Crystal	System	Functional	Remark	Result
Si-substituted R3m InGaZnO4 (Ga-site fraction 4%, dopant density 4.9×10²⁰ cm⁻³)	crystalline, separate Ga and Zn layers, periodic dopants (q = 0), undoped r2SCAN cell, w/o SOC	r²SCAN	the same calculation in HSE06 missed its lab check	computed energy gap change of the dopant-free host with an equal number of excess electrons in a homogeneous neutralizing background -0.001 eV; shift of the absorption edge to higher energy in the dopant-free host with the same number of extra electrons in jellium 0.795 eV; m*_opt (undoped host + jellium, same electron concentration) 0.354 mₑ; unscreened ω_p of the jellium-compensated pristine host at equal electron concentration 1.38 eV
InSb (F-43m) at a substitutional S doping level of 4.5×10²⁰ cm⁻³ (Sb-site dopant fraction x = 3.12%)	non-SOC calculation, ordered array of charge-neutral dopants, undoped r2SCAN+rVV10 cell parameters	TASK on r2SCAN geometries	the same calculation in HSE06 missed its lab check	computed energy gap change of the dopant-free host with an equal number of excess electrons in a homogeneous neutralizing background -0.009 eV
P-substituted 2H-MoSe2 (P63/mmc, 1% of Se replaced, N_P = 3.2×10²⁰ cm⁻³)	periodically doped bulk layered solid, neutral dopants, cell held at the pristine r2SCAN+rVV10 size and shape, no spin-orbit interaction	TASK on r2SCAN+rVV10 geometries	the same calculation in HSE06 missed its lab check	computed host band gap change from the same number of free holes alone (jellium countercharge, no dopant atoms) 0.003 eV; optical effective mass for the same hole doping modelled by a uniform neutralising background instead of dopants 0.911 mₑ; unscreened intraband plasma energy ħω_p of the undoped host cell charged with an equal number of holes in jellium 0.699 eV
Se-substituted cubic BN (F-43m) ([Se] = 2.7×10²¹ cm⁻³, 3.12% of N sites)	periodic neutral impurities, r2SCAN lattice of the undoped host, spin-orbit coupling neglected	r²SCAN	the same calculation in HSE06 missed its lab check	computed energy gap change of the dopant-free host with an equal number of excess electrons in a homogeneous neutralizing background -0.023 eV; m*_opt (undoped host + jellium, same electron concentration) 0.441 mₑ; unscreened ω_p of the jellium-compensated pristine host at equal electron concentration 2.88 eV
γ-polytype InSe (R3m) where As occupies 2% of the Se sites, dopant density 3.4 × 10²⁰ cm⁻³	bulk layered material, dopants in the neutral charge state, periodically repeated, on the site beside 3 In below the midplane of its layer (along z), pristine-host r2SCAN+rVV10 cell, 3m point symmetry, without SOC	r2SCAN on r2SCAN+rVV10 geometries	the same calculation in HSE06 missed its lab check; another form is close in energy, and other methods may prefer it	computed host band gap change from the same number of free holes alone (jellium countercharge, no dopant atoms) 0.011 eV; shift of the absorption edge to higher energy in the dopant-free host with the same number of holes in jellium 0.479 eV; optical effective mass for the same hole doping modelled by a uniform neutralising background instead of dopants 0.490 mₑ; unscreened intraband plasma energy ħω_p of the undoped host cell charged with an equal number of holes in jellium 0.978 eV